First-principles data

## tetragonal AlFe (space group P4/mmm, tetragonal), Se as a dilute alloying solute
r²SCAN results
remark: it replaces Al
enthalpy of solution at saturation: 3.18 eV
volume change: 2.8 Å³ per solute atom

## orthorhombic MoGe2, Ru as a dilute alloying solute
r²SCAN results
remark: it replaces Mo
enthalpy of solution at saturation: 0.80 eV
volume change: -1.6 Å³ per solute atom